Calculated properties

Compound  Case  Method  Remark  Result
polar-face SiO2/4H-SiC structure with one Si atom near the interface replaced by C  depth 3.2 Å in 4H-SiC from interface 1, Si-face (0001) 4H-SiC/SiO2, 4-fold C-coordinated site  hybrid DFT (HSE06)  one site in one model; one charge is only metastable; this method missed its lab check  (0/-1) charge transition level above the VBM of amorphous SiO2 5.53 eV; Ec − E(0/-1), amorphous SiO2 1.94 eV
O interstitial near the Si(110) interface with SiO2  0.3 Å into Si from interface 1, 3 Si bonds at q = +2, 2 Si bonds at q = 0  hybrid DFT (HSE06)  one site in one model; one charge is only metastable; its depth differs with its charge; this method missed its lab check  (+1/0) charge transition level above the VBM of amorphous SiO2 2.07 eV; Ec − E(+1/0), amorphous SiO2 5.41 eV
an N vacancy near the interface of SiO2 on Si3N4  0.3 Å into the amorphous Si3N4 from interface 2, at a site bonded to 3 Si  hybrid DFT (HSE06)  one site in one model; a metastable level; this method missed its lab check  (0/-1) charge transition level above the VBM of amorphous SiO2 4.39 eV; Ec − E(0/-1), amorphous SiO2 3.09 eV